Simulation summary

Experimentally, Y2Mo3O12 (tetragonal, P-421m) has a density of 4.79 g/cm³. Y2Mo3O12 (space group Pba2) was studied in r²SCAN, where its hull distance equals 7 meV per atom, its atomisation energy per atom equals 6.21 eV per atom and its mass density equals 3.86 g/cm^3.
monoclinic NH4GdP4O12 (space group #15) was studied in r²SCAN, where its hull distance equals 0.0 meV per atom, its atomisation energy per atom equals 5.14 eV per atom and its mass density equals 3.38 g/cm^3.